Computed values

The (001) surface of Rb2Ba6Sb5HO (space group I4/mcm) was studied in r²SCAN, where its γ_surf equals 0.37 J/m^2. Within r²SCAN+U, HfV3O9 (space group P2_1/c) is found to have a density of 4.43 g/cm³ and an energy relative to competing phases of 76 meV atom⁻¹. Within r²SCAN, UPtGa (space group P-62m) is found to have a density of 13.97 g/cm³, an energy relative to competing phases of -83 meV atom⁻¹, an atomisation energy per atom of 5.51 eV/atom and an electronic DOS g(EF) of 0.60 per eV per atom. Within RPBE, the (100) surface of Gd3GaO (space group Pnma) is found to have a RPBE ΔE_ads(*H) of -0.80 eV. Co2NiGe2 (space group Pmma) was studied in r²SCAN, where its magnetic moment per atom equals 0.15 μB/atom. SnTaNbO6 (space group Cc) was studied in r²SCAN, where its density equals 6.93 g/cm³, its energy relative to competing phases equals -1 meV atom⁻¹ and its atomisation energy per atom equals 6.52 eV/atom. Mo31SiS64 (space group P-6m2) was studied in HSE06, where its calculated band-gap energy equals 0.43 eV. Within the study of a defect in DD-RSH-CAM (with r²SCAN+rVV10's lattice and size correction), a S_i center in CsDy5S8 (space group C2/m) (remark: 4f levels left out) is found to have a DD-RSH-CAM donor ionization energy of 2.43 eV, an acceptor charge transition level (CTL) of the defect above EV in DD-RSH-CAM of 2.75 eV and a depth of the deepest CTL from the closest band edge (DD-RSH-CAM functional) of 1.20 eV.